Simulation summary

crystal & case & theory & remark & result \\
\hline
substitutional Re on the Ni site in amorphous Ni50Ta50 & sample mean, one value per site & PBEsol on r2SCAN geometries & not checked against measurements; a learned potential made the glass; only 2 sites gave a value; sites were chosen for an easy hop of the host's atom & attractive interaction energy with a neighbouring Ni vacancy (negative if repulsive) 0.24 eV; Em into a neighbouring V_Ni 1.48 eV \\
substitutional Re on the Ni site in amorphous Ni60Nb40 & sample mean, one value per site & RPBE on r2SCAN geometries & not checked against measurements; a learned potential made the glass; only 2 sites gave a value; sites were chosen for an easy hop of the host's atom & attractive interaction energy with a neighbouring Ni vacancy (negative if repulsive) 0.06 eV; Em into a neighbouring V_Ni 0.23 eV \\
Zn on Ni's site in amorphous Ni55W45 & mean over sites & r²SCAN & not checked against measurements; a learned potential made the glass; only 1 site gave a value; sites were chosen for an easy hop of the host's atom & attractive interaction energy with a neighbouring Ni vacancy (negative if repulsive) -0.32 eV \\
substitutional Na on the Ni site in amorphous Ni55W45 & sample mean, one value per site & RPBE on r2SCAN geometries & not checked against measurements; a learned potential made the glass; only 1 site gave a value; sites were chosen for an easy hop of the host's atom & attractive interaction energy with a neighbouring Ni vacancy (negative if repulsive) -0.51 eV \\
substitutional Pd on the Ni site in amorphous Ni50Zr50 & sample mean, one value per site & RPBE on r2SCAN geometries & not checked against measurements; a learned potential made the glass; only 1 site gave a value; sites were chosen for an easy hop of the host's atom & attractive interaction energy with a neighbouring Ni vacancy (negative if repulsive) -0.17 eV; Em into a neighbouring V_Ni 0.39 eV \\
substitutional Sn on the Ni site in amorphous Ni60Nb40 & sample mean, one value per site & RPBE on r2SCAN geometries & not checked against measurements; a learned potential made the glass; only 1 site gave a value; sites were chosen for an easy hop of the host's atom & attractive interaction energy with a neighbouring Ni vacancy (negative if repulsive) 0.28 eV; Em into a neighbouring V_Ni 0.07 eV \\